According to r2SCAN, cubic TiFe3C (Pm-3m) has a Ti-site V_zz of 0.68 ×10²¹ V/m², a Ti quadrupolar asymmetry parameter η_Q of 0.00, a modulus of the titanium nuclear quadrupole coupling e²Qq/h of 4.05 MHz, a position of the highest-frequency peak in the titanium NQR spectrum of 0.868 MHz, a Fe-site V_zz of -5.64 ×10²¹ V/m² and a Fe quadrupolar asymmetry parameter η_Q of 0.34.

According to r2SCAN, monoclinic TiPtGa (Cm) has a mean atoms-in-molecules (AIM) charge on Ti of 1.54 e, a mean atoms-in-molecules (AIM) charge on Pt of -1.78 e and a mean atoms-in-molecules (AIM) charge on Ga of 0.23 e.

At the r2SCAN level, tetragonal SrMgGa2Al (I-4m2) shows a Ga 4s orbital occupancy per atom of 1.2, an occupied Ga 4s band centre relative to E_F of -6.65 eV, a Ga 4p orbital occupancy per atom of 2.9, an occupied Ga 4p band centre relative to E_F of -2.37 eV, an Al 3p orbital occupancy per atom of 2.4 and an occupied Al 3p band centre relative to E_F of -3.16 eV.

At the r2SCAN level, orthorhombic Y3PtN (Cmcm) shows a heat of formation of -1.29 eV atom⁻¹.

At the r2SCAN level, tetragonal Ag8Zn (I4/mmm) shows a mean atoms-in-molecules (AIM) basin volume for Ag of 17.4 Å3 and a mean atoms-in-molecules (AIM) basin volume for Zn of 13.6 Å3.

At the r2SCAN level, YVRu2 (P4/mmm) shows a heat of formation of -0.26 eV atom⁻¹.

According to r2SCAN, Sc5Ni4Pd (P4/mmm) has a product of resistivity and electron mean free path along the least favourable axis of 9.58 ×10⁻¹⁶ Ω m².

According to r2SCAN, hexagonal SrAu2 (P6/mmm) has a Fermi-level density of states g(E_F) in the presence of SOC of 0.30 per eV per atom.